compound; symmetry; case; theory; result
SrCaMo₂O₈; I-4, No. 82; -; BEEF-vdW; "reciprocal of the direction-averaged inverse hole effective mass 2.662 m_e; median optical excitation energy 7.364 eV"
LiScRhPt; F-43m; -; PBEsol; min. optical phonon freq. at Γ (imag. as negative) 138.6 cm^-1
beta-NaFeO2-type MgSiN₂; -; at 4 GPa; PBEsol; "onset of the high-absorption region (α ≥ 10/μm) 5.364 eV; reflectivity at 589 nm 13.73 %; refractive index at a wavelength of 589 nm 2.177; absorption index k at 589 nm 0.000; refractive index at a wavelength of 193 nm 2.936; absorption index k at 193 nm 0.904"
Pd₃Si₄; C2/m, No. 12; -; PBEsol; cell volume per atom 15.5 Å³/atom